DFT results

At the DFT (r2SCAN) level, an O atom (bonded to 1 Ga and 3 Zn; 2.93 Å from the defect) at an O vacancy holding two H (charge 0; as two H on metals; the missing O was bonded to 1 Ga and 3 Zn; nearest metals Ga at 1.6 Å, Zn at 2.1 Å, Zn at 2.2 Å, Zn at 2.7 Å and Zn at 3.4 Å) in amorphous In-Ga-Zn oxide (In:Ga:Zn = 1:3:6) (remark: such values missed their lab check; a learned potential made the glass) shows a ¹⁷O quadrupolar coupling constant C_Q of -2.68 MHz and a quadrupolar asymmetry parameter η_Q of 0.73. At the LAK on r2SCAN geometries level, an O atom (bonded to 2 In and 1 Ga; to 3 In and 1 Ga without the defect; 2.55 Å from the defect) at an O vacancy (charge +2; the missing O was bonded to 3 In and 1 Ga; nearest metals In at 2.3 Å, In at 2.3 Å, Ga at 2.5 Å, In at 2.9 Å and Ga at 3.6 Å) in a-InGaO (In:Ga = 1:2) (remark: such values missed their lab check; a learned potential made the glass; includes a lasting rearrangement of the glass) shows a ¹⁷O quadrupolar coupling constant C_Q of 5.64 MHz. At the DFT (r2SCAN) level, an O atom (bonded to 3 In and 1 Zn; 2.87 Å from the defect) at interstitial H (charge -1; as a hydroxyl; nearest metals Zn at 2.5 Å, In at 2.8 Å, In at 3.0 Å, In at 3.1 Å and Zn at 3.2 Å) in amorphous In-Ga-Zn-O (In:Ga:Zn = 2:1:2) (remark: such values missed their lab check; a learned potential made the glass; metals trap two of the electrons, and in HSE06 such forms are almost never as stable as charge +1; the sign means little, as η is near 1) shows a ¹⁷O quadrupolar coupling constant C_Q of -2.82 MHz and a quadrupolar asymmetry parameter η_Q of 0.90. At the LAK on r2SCAN geometries level, an O atom (bonded to 2 Ga and 2 Zn; 2.86 Å from the defect) at an O vacancy holding one H (charge -1; as H on metal; the missing O was bonded to 1 In and 2 Ga; nearest metals Ga at 1.9 Å, In at 2.0 Å, Ga at 2.5 Å, Zn at 2.7 Å and In at 3.1 Å) in amorphous In-Ga-Zn oxide (In:Ga:Zn = 1:2:1) (remark: such values missed their lab check; a learned potential made the glass; metals trap two of the electrons, and in HSE06 such forms are almost never as stable as charge +1; includes a lasting rearrangement of the glass) shows a ¹⁷O quadrupolar coupling constant C_Q of -1.41 MHz.